formula	system	theory	remark	result
HfO2(-111) (monoclinic, hydroxylated, terminal OH 2.3/nm², bridging OH 2.3/nm²)	MoO2Cl2 adsorbed on a full inhibitor layer of (dimethylamino)trimethylsilane (bound by SiMe3(NMe2) + H* → SiC3H9* + C2H7N; 3.1 per nm²), surface cell area 1.31 nm²	HSE06-D3(BJ)//r2SCAN+rVV10	not checked against measurements	molecular E_ads, negative for exothermic adsorption -0.52 eV
O-covered TiN(111) (1 ML O in the sites the next N layer would occupy), 1/3 of the O carrying H	(1,3-cyclohexadiene)(p-cymene)ruthenium adsorbed, surface cell area 0.93 nm²	RPBE//r2SCAN+rVV10	not checked against measurements; crowded by its periodic images	molecular E_ads, negative for exothermic adsorption 0.36 eV
(101) surface of α-cristobalite SiO2 with an areal chlorine density of 4.9 nm⁻²	reaction Cl* + Hf(NEtMe)4 → NEtMe* + HfCl(NEtMe)3 (Hf(NEtMe)4 = tetrakis(ethylmethylamido)hafnium), surface cell area 1.63 nm², p = 10 Pa	transition-state theory on ωB97M-V//r2SCAN+rVV10	r2SCAN+rVV10 missed its lab check on sticking probabilities; a lower path may exist	Arrhenius parameter E_a for the rate constant from the adsorbed state at 250 °C 0.88 eV; decadic logarithm of the rate coefficient in s⁻¹ for reaction out of the adsorbed state at 250 °C 2.4; log10 of the rate constant of the reverse reaction in s⁻¹ at 250 °C 6.8; log10 of the reaction probability per surface collision at 250 °C -10.1
bare W(110)	reaction [C4H9S]* + MoCp2H2 → H* + [C4H9S]MoH(C5H5)2 (MoCp2H2 = bis(cyclopentadienyl)dihydridomolybdenum) at a full inhibitor layer of butanethiol (bound by BuSH → C4H9S* + ½ H2; 6.1 per nm²), 1.48 nm² cell, gas at 10 Pa	transition-state theory on optB88-vdW//r2SCAN+rVV10	not checked against measurements; from a constrained structure, not a true saddle; the final products' energy is unknown; with estimated vibrations	log₁₀ of the net reaction rate per surface site (s⁻¹) at 150 °C, side reactions ignored -74.1; log₁₀ of the net reaction rate per surface site (s⁻¹) at 250 °C, side reactions ignored -60.1; log₁₀ of the net reaction rate per surface site (s⁻¹) at 350 °C, side reactions ignored -50.6
clean Ru(0001)	reaction HfCpCl3 → Hf(C5H5)Cl2* + Cl* (HfCpCl3 = trichloro(cyclopentadienyl)hafnium) at a full inhibitor layer of bis(dimethylamino)dimethylsilane (bound by SiMe2(NMe2)2 → SiC6H17N2* + ½ H2; 1.9 per nm²), surface cell area 1.57 nm², p = 10 Pa	transition-state theory on rev-vdW-DF2//r2SCAN+rVV10	not checked against measurements; from a constrained structure, not a true saddle; the inhibitors move aside, over an unknown barrier; the top may be a constrained point on the way into the layer; with estimated vibrations	log₁₀ of the net reaction rate per surface site (s⁻¹) at 150 °C, side reactions ignored -12.2; log₁₀ of the net reaction rate per surface site (s⁻¹) at 250 °C, side reactions ignored -10.2; log₁₀ of the net reaction rate per surface site (s⁻¹) at 350 °C, side reactions ignored -8.9
OH-terminated wz-CoO(0001), 5.7 bridge-bonded OH per nm², a model for cobalt's native oxide	H2O adsorbed on a full inhibitor layer of butanethiol (bound by BuSH + OH* → C4H9S* + H2O; 5.7 per nm²), surface cell area 1.40 nm²	r2SCAN+rVV10	includes a rearrangement of the surface	d_min(O_molecule–Co_surface) 1.99 Å; d_min(H_molecule–S_surface) 2.23 Å; net charge of the adsorbed molecule by Bader charge analysis -0.03 e
clean Mo(110)	reaction Ru(EtCp)(dmpd) → C14H19Ru* + H* (by C-H scission; Ru(EtCp)(dmpd) = (2,4-dimethylpentadienyl)(ethylcyclopentadienyl)ruthenium), surface cell area 1.12 nm², p = 10 Pa	transition-state theory on optB88-vdW//r2SCAN+rVV10	r2SCAN+rVV10 missed its lab check on sticking probabilities; a lower path may exist; crowded by its periodic images; the adsorbed molecule has a nearly broken bond	Arrhenius parameter E_a for the rate constant from the adsorbed state at 250 °C 0.78 eV; decadic logarithm of the rate coefficient in s⁻¹ for reaction out of the adsorbed state at 250 °C 5.3
clean CoSi2(111) terminated by a Si-Co-Si trilayer	reaction Hf(NMe2)4 → C8H23HfN4* + H* (by C-H scission; Hf(NMe2)4 = tetrakis(dimethylamido)hafnium) at a full inhibitor layer of butanethiol (bound by BuSH → C4H9S* + H*; 3.6 per nm²), less one molecule per cell,, surface cell area 1.10 nm²	rev-vdW-DF2//r2SCAN+rVV10	not checked against measurements	ΔE_TS (vs. separated reactants) 0.45 eV; ΔE‡ (from the adsorbed state) 1.45 eV; ΔE_TS = E_TS(with inhibitor) − E_TS(without inhibitor), best site on each surface 2.37 eV
Si(100)-(2×1), with one NH2 and one H on each dimer, and every NH2 on the same side of the row	reaction Si-H* + HfCp(NMe2)3 → Si-Hf(C5H5)(NMe2)2* + HNMe2 (HfCp(NMe2)3 = (cyclopentadienyl)tris(dimethylamido)hafnium), 1.18 nm² cell	ωB97M-V//r2SCAN+rVV10	r2SCAN+rVV10 missed its lab check on barriers; a lower path may exist	ΔE‡ (from the adsorbed state) 1.06 eV; ΔE_TS (vs. separated reactants) 0.19 eV
amorphous Si3N4 with 4.3 NH2 and 4.3 NH per nm², carrying the product of N-H* + Ru(acac)2(CO)2 → N-Ru(acac)(CO)2* + Hacac	reaction Ru(acac)(CO)2* + H2 → RuH(CO)2* + Hacac, 2.33 nm² cell, gas at 10 Pa	transition-state theory on optB88-vdW//r2SCAN+rVV10	not checked against measurements; its edge-sharing tetrahedra may be unusually reactive; one patch of a glass that a learned potential made; the precursor's own reaction is doubtful; the slab has a lower form	log₁₀ of the net reaction rate per surface site (s⁻¹) at 150 °C, side reactions ignored -5.7; log₁₀ of the net reaction rate per surface site (s⁻¹) at 250 °C, side reactions ignored -4.2; log₁₀ of the net reaction rate per surface site (s⁻¹) at 350 °C, side reactions ignored -3.2; log₁₀ of the net reaction rate per surface site (s⁻¹) at 450 °C, side reactions ignored -2.4
clean Cu(111)	reaction HfCp(NMe2)3 → C11H22HfN3* + H* (by C-H scission; HfCp(NMe2)3 = (cyclopentadienyl)tris(dimethylamido)hafnium) at a full inhibitor layer of (dimethylamino)dimethyl(octyl)silane (bound by SiMe2(nOct)(NMe2) → SiC12H28N* + ½ H2; 1.3 per nm²), surface cell area 1.48 nm²	optB88-vdW//r2SCAN+rVV10	not checked against measurements; a product has no bond to the surface, and might desorb; the inhibitors move aside, over an unknown barrier	ΔE_r for forming the adsorbed products from the non-interacting reactants 0.18 eV
amorphous MoO3 with 4.1 OH per nm² (a model of molybdenum's native oxide)	reaction O-H* + RuCp2 → O-Ru(C5H5)* + CpH (RuCp2 = bis(cyclopentadienyl)ruthenium), 1.46 nm² cell	rev-vdW-DF2//r2SCAN+rVV10	r2SCAN+rVV10 missed its lab check on barriers; from a constrained structure, not a true saddle; its electronic state is in doubt; one patch of a glass that a learned potential made	ΔE_TS (vs. separated reactants) 1.13 eV